Simulation summary

Formula; Space group; System; Functional; Result
monoclinic Nb2SnTe6; C2/m, No. 12; -; HSE12s+SOC; DOS within ~0.2 eV of EF 0.413 states/eV per atom
monoclinic Rb3KSr2Pb2; Pm, No. 6; -; DFT (PBEsol); DOS within ~0.2 eV of EF 0.618 states/eV per atom
orthorhombic Hf2Ti2PdCu; Cmmm, No. 65; -1.2% (001) biaxial strain; DFT (r2SCAN); "DOS within ~0.2 eV of EF 0.610 states/eV per atom; total energy per atom referenced to zero strain 2.971 meV/atom; half-trace of the in-plane stress tensor (compression negative) -2.138 GPa"
Hf2Si; P-62m; -; DFT (r2SCAN); "DOS within ~0.2 eV of EF 0.376 states/eV per atom; G_VRH 91.33 GPa; E_Hill 226.5 GPa; ΔE relative to I4/mcm 76.48 meV/atom; VRH Poisson's ratio 0.240; aggregate compressional wave velocity VP 4.862 km/s"
tetragonal Sc6AlSn; P4/mmm, No. 123; under +1.5% shear between [001] and [100]; DFT (PBEsol); "DOS within ~0.2 eV of EF 1.640 states/eV per atom; total energy per atom referenced to zero strain 0.784 meV/atom; τ_shear 0.772 GPa"
CrB-type ScSi; -; +1% (100) biaxial strain; DFT (r2SCAN); "DOS within ~0.2 eV of EF 0.500 states/eV per atom; average Fermi velocity 4.515 10⁵ m/s; total energy per atom referenced to zero strain 2.543 meV/atom; half-trace of the in-plane stress tensor (compression negative) 2.172 GPa"
trigonal Pb6IrO; P-31m, No. 162; -; hybrid DFT (HSE06); "DOS within ~0.2 eV of EF 0.453 states/eV per atom; c11 66.10 GPa; c12 42.77 GPa; c13 25.30 GPa; c33 68.95 GPa; c44 -1.60 GPa"
hexagonal MoReTe4; P-6m2, No. 187; under an applied pressure of 6 GPa; rev-vdW-DF2; DOS within ~0.2 eV of EF 0.608 states/eV per atom
gamma-MoC; P-6m2, No. 187; -; GW (G₀W₀@PBE); "DOS within ~0.2 eV of EF 0.190 states/eV per atom; average Fermi velocity 5.431 10⁵ m/s"
MoV2Ge; Ama2; -; DFT (PBEsol); DOS within ~0.2 eV of EF 0.695 states/eV per atom
tetragonal TaCo3Al2; P4/mmm, No. 123; -; TM; DOS within ~0.2 eV of EF 0.470 states/eV per atom
CaCuAsF; P4/nmm; +0.5% uniaxial strain along [100]; r²SCAN+D3(BJ); "DOS within ~0.2 eV of EF 0.394 states/eV per atom; total energy per atom referenced to zero strain 0.219 meV/atom; σ (uniaxial, tension positive) 0.284 GPa"